Computed values

Formula & Symmetry & System & Functional & Remark & Result \\
\hline
CaAgSi₂ & Pnma & - & r2SCAN & - & mean Bader basin volume (Ca) 14.1 Å³; mean Bader basin volume (Ag) 21.7 Å³; mean Bader basin volume (Si) 22.2 Å³ \\
C₁₅H₁₇N₃O₂S & P-1 & - & r2SCAN+rVV10 & - & field gradient Vzz (S) 19.4 ×10²¹ V/m²; field gradient's asymmetry (S) 0.96; quadrupole coupling size (S) 32.5 MHz; highest NQR line (S) 18.6 MHz \\
Sc3P2Se & I4/mmm & - & r2SCAN & - & mean Bader charge (Sc) 1.69 e; mean Bader charge (P) -1.82 e; mean Bader charge (Se) -1.43 e \\
Ho2Ni2Pb & Cmmm & - & r2SCAN & - & nearest neighbours (Ni–Ni) 2.41 Å; nearest neighbours (Ho–Ni) 2.82 Å; nearest neighbours (Ni–Pb) 2.83 Å \\
GdCo₂B₂C & I4/mmm & - & r2SCAN & - & interband ε2 (0.5 eV) 30; interband ε2 (0.75 eV) 37; interband ε2 (1 eV) 32; interband ε2 (1.25 eV) 32; interband ε2 (1.5 eV) 29; interband ε2 (2 eV) 25 \\
NaBiWMoO₈ & I-4 & - & r2SCAN & - & mean Bader basin volume (Na) 8.2 Å³; mean Bader basin volume (Bi) 16.4 Å³; mean Bader basin volume (W) 10.1 Å³; mean Bader basin volume (Mo) 9.8 Å³; mean Bader basin volume (O) 14.2 Å³ \\
Pd2InSb & P21/c & - & r2SCAN & - & mean Bader charge (Pd) -0.50 e; mean Bader charge (In) 0.62 e; mean Bader charge (Sb) 0.38 e \\
Li₂CdGe & Fm-3m & - & r2SCAN & - & formation energy -0.25 eV per atom \\
Hf₃Ni₄As₄ & I-42m & - & r2SCAN shifted to the HSE06 gap & - & refractive index at 589 nm (across c) 4.35; refractive index at 589 nm (along c) 4.22 \\
Ba2Cu3F12 & P-1 & - & r2SCAN & - & shear modulus 29.0 GPa; Young's modulus 75.4 GPa; Poisson ratio 0.30; density 5.16 g/cm³; hydrostatic bulk modulus 61.7 GPa; universal anisotropy index 0.56 \\
Sc₄HfAg₃ & P4/mmm & - & r2SCAN & - & elastic constant (C11) 124 GPa; elastic constant (C12) 55.9 GPa; elastic constant (C13) 72.7 GPa; elastic constant (C33) 111 GPa; elastic constant (C44) 51.6 GPa; elastic constant (C66) 31.1 GPa \\
RbGdSiSe4 & P21 & 155Gd Mössbauer spectrum & r2SCAN+rVV10 & - & isomer shift against a source in SmPd3 (Gd) 0.57 mm/s; quadrupole coupling (Gd) -3.14 mm/s; field gradient Vzz (Gd) -7.13 ×10²¹ V/m²; field gradient's asymmetry (Gd) 0.72 \\
La₂RuCu & P2₁/m & - & r2SCAN & - & interband ε2 (3 eV) 14; interband ε2 (5 eV) 6.3 \\
Mn₂PtBr₈ & C2/m & - & r2SCAN+U+rVV10 & - & energy above hull 77 meV/atom; density 4.83 g/cm³; formation energy with spin-orbit coupling -0.750 eV/atom \\
PmOI & P4/nmm & - & HSE06 & 4f levels left out & calculated least direct gap 4.72 eV; calculated band gap with spin-orbit coupling 4.28 eV; calculated least direct gap with spin-orbit coupling 4.39 eV \\
ScCo2GeC & Cmcm & - & r2SCAN & - & shear modulus 75.5 GPa; Young's modulus 199 GPa; Poisson ratio 0.32; density 6.59 g/cm³; hydrostatic bulk modulus 180 GPa; universal anisotropy index 0.44 \\
Mg₃Cu₇Zn₂ & R-3m & - & r2SCAN & - & states at the Fermi level 0.38 per eV per atom \\
Li₂PHSe₄ & Pmn2₁ & - & r2SCAN shifted to the HSE06 gap & - & refractive index at 589 nm (along a) 2.30; refractive index at 589 nm (along b) 2.30; refractive index at 589 nm (along c) 2.31 \\
Ta₅NbIr₂ & P-4m2 & - & r2SCAN & - & plasma frequency 3.86 eV; rms Fermi velocity 5.49 ×10⁵ m/s; resistivity times mean free path 18.5 ×10⁻¹⁶ Ω m² \\
BaGaSi & P63/mmc & - & r2SCAN & - & electrons per atom (filled shells, Ba 5p) 6.0; band centre from the Fermi level (filled shells, Ba 5p) -13.78 eV; electrons per atom (filled shells, Ga 4s) 1.1; band centre from the Fermi level (filled shells, Ga 4s) -7.30 eV; electrons per atom (filled shells, Ga 4p) 2.7; band centre from the Fermi level (filled shells, Ga 4p) -3.12 eV \\
Rb4CePa3O12 & Im-3m & - & r2SCAN & - & electrons per atom (filled shells, Rb 4p) 5.9; band centre from the Fermi level (filled shells, Rb 4p) -8.82 eV; electrons per atom (filled shells, Ce 5d) 1.4; band centre from the Fermi level (filled shells, Ce 5d) -2.25 eV; electrons per atom (filled shells, Ce 4f) 0.9; band centre from the Fermi level (filled shells, Ce 4f) -0.98 eV \\
K2LuIrO6 & Fm-3m & - & r2SCAN & - & electrons per atom (filled shells, K 3p) 5.9; band centre from the Fermi level (filled shells, K 3p) -12.01 eV; electrons per atom (filled shells, Lu 5d) 1.3; band centre from the Fermi level (filled shells, Lu 5d) -3.19 eV; electrons per atom (filled shells, Lu 4f) 14; band centre from the Fermi level (filled shells, Lu 4f) -2.56 eV \\
Sr2PaSe4 & Pbam & - & r2SCAN+rVV10 & - & formation energy -2.06 eV per atom \\
Y₃NbRu₄ & P4/mmm & - & r2SCAN & - & unscreened plasma energy of free electrons 5.02 eV; least unscreened plasma energy over polarisations 3.98 eV; lowest plasmon 11.39 eV; sunlight absorbed by an opaque piece 42 %; daylight through a 10 nm film 25 %; width of hyperbolic range 0.00 eV \\
HfMn₃ & P3m1 & - & r2SCAN & - & states at the Fermi level 0.57 per eV per atom \\
MgTi₄O₈ & F-43m & - & HSE06 & - & sizes of the largest moments within atomic spheres (Ti) 0.57 μB \\
Ba₂FeMoO₆ & Immm & - & HSE06 & - & calculated band gap 1.11 eV \\
InVSe₂ & P-6m2 & - & r2SCAN & - & volume 22.6 Å³ per atom \\
LiHgZn₂F₈ & Cmmm & - & r2SCAN & - & mean Bader charge (Li) 0.93 e; mean Bader charge (Hg) 1.60 e; mean Bader charge (Zn) 1.55 e; mean Bader charge (F) -0.70 e \\
Cs₂TlCoF₆ & Immm & - & r2SCAN+U & - & Curie Weiss temperature -45 K \\
Cs₂SiF₆ & Fm-3m & - & r2SCAN & - & gap slope with pressure 263 meV/GPa; calculated gap slope with log volume -5.24 eV; calculated least direct gap slope with log volume -5.24 eV; hydrostatic bulk modulus 19.9 GPa \\
PdAu₆In₂ & C2/m & - & r2SCAN & - & bulk modulus 135 GPa \\